Simulation summary

formula  space group  case  functional  remark  vacuum work function [eV]  measured
trigonal NiCo$_2$Si$_6$  P-3m1  (11-20) surface, 7.5 Å slab  GGA-PBEsol  -  5.05  -
marcasite FeTe$_2$  Pnnm  (010) surface, 18.5 Å slab  GGA-PBE  doubtful  4.58  -
CrB-type ZrSi  -  (001) surface, 13.1 Å slab  DFT-LDA  -  3.89  -
monoclinic Al$_2$NiCo  P2$_1$  (100) surface, 13.7 Å slab  WC  -  4.43  -
D022 Al$_3$Ti  -  (100) surface, 7.6 Å slab  DFT-LDA  -  4.22  -
rhombohedral Ti$_2$Hf$_2$CN$_3$  R-3m  (11-20) surface, 6.3 Å slab  GGA-PBE  -  3.50  -
orthorhombic ordered Hf$_{0.5}$Ti$_{0.5}$N  Pmmn  (001) surface, 18.7 Å slab  r2SCAN+SOC  -  3.69  -
WTe$_2$  -  V$_{W}^{0}$ in a sheet, supercell of 36 atoms  DFT-LDA  -  4.65  -
rocksalt VC  Fm-3m  (001) surface, 10.3 Å slab  WC  -  4.29  VC (Fm-3m): work function 3.85 eV (298 K)
trigonal Ti$_2$ZrN$_3$  P-3m1  (10-10) surface, 5.3 Å slab  BLYP  -  3.30  -
hexagonal ZrN  P6$_3$/mmc  (10-10) surface, 5.5 Å slab  r²SCAN  -  3.63  ZrN (Fm-3m): work function 3.9 eV
trigonal Te  P3121  (10-11) surface, 17.9 Å film  revPBE+D3(BJ)  -  5.09  Te (P3121): work function 4.7 eV (contact potential)
CaSi$_2$  -  (11-20) film, roughly 8 angstroms thick  GGA-PBE  -  3.80  -
marcasite-type CuSe$_2$  -  (010) surface, 15.3 Å slab  GGA-PBEsol  -  5.03  -
ordered W$_{0.5}$Mo$_{0.5}$Si$_2$  -  (100) film, film thickness ca. 8 Å, Miller indices {001} in the underlying tetragonal lattice, As substitution at the outermost Si positions  GGA-PBEsol  -  4.79  -
trigonal MoYSe$_3$  P3m1  sheet, 1-layer slab  DFT-LDA  doubtful  6.11  -
orthorhombic Cu$_3$Ni  Pmmm  (110) surface, 6.2 Å slab  r²SCAN  -  4.86  -
orthorhombic AgCa  Cmcm  (001) surface, 9.1 Å slab  DFT-LDA  -  3.34  -
NbSnS2Se2  Cm  sheet, 2 layers  DFT-LDA  -  5.82  -
rhombohedral ordered Hf$_{0.5}$Ti$_{0.5}$H$_2$  R-3m  (11-20) surface, 6.6 Å slab  GGA-PBE  -  3.10  -
hexagonal WTaN$_2$  P-6m2  (11-20) surface, 8.7 Å slab  rev-vdW-DF2  -  4.78  -
SrGa2H2  P-3m1  (11-20) surface, 6.7 Å film  WC  -  3.24  -
tetragonal SnCuO$_2$  P4mm  sheet, 3L  PBEsol+U  doubtful  5.37  -
monoclinic CuAgF$_4$  P2$_1$/c  (001) surface, 8.0 Å slab  DFT-LDA  -  6.86  -